Calculated properties

With HSE06, we obtain for Y6RuCl10 (P-1) a theoretical band gap Eg of 0.7 eV.

With r²SCAN, we obtain for La2MgAl2 (No. 127) a shortest Al–Al distance of 2.74 angstrom, a dNN(Mg–Al) of 3.03 angstrom and a dNN(La–Al) of 3.29 angstrom.

Calculations on Fe2MnGe (P4/mmm) with r²SCAN yield a heat of formation of -0.1 eV/atom.

With r²SCAN, we obtain for Y3Ni7Pd2 (No. 166) a ρλ figure of merit along the worst transport axis of 21.6 ×10⁻¹⁶ Ω m² and a spin polarization of the current of 4 %.

With r²SCAN, we obtain for Rb2KInH6 (No. 225) a heat of formation of -0.2 eV/atom.

Calculations on YIn7 (Fm-3m) with r²SCAN yield a free-carrier plasma energy without interband screening of 6.49 eV, a lowest bulk plasmon energy of 11.65 eV, a Q_LSP (−ε′/ε″) at 633 nm of 1.5, a solar absorptance of an opaque sample of 17 %, a T_vis of a 10 nm film of 17 % and an absorptive part ε2 of the interband dielectric function averaged from 800 to 2500 nm of 77.

Calculations on LiCu6Al6 (No. 71) with r²SCAN yield an average volume per atom of 14 Å³ per atom.

With r²SCAN, we obtain for Sr3Zn2Si4 (No. 12) a free-carrier plasma energy without interband screening of 2.38 eV, a lowest principal unscreened plasma frequency of 1.14 eV, a lowest bulk plasmon energy of 12.60 eV, a solar absorptance of an opaque sample of 59 %, a T_vis of a 10 nm film of 31 % and an energy width ΔE of the hyperbolic window of 0.11 eV.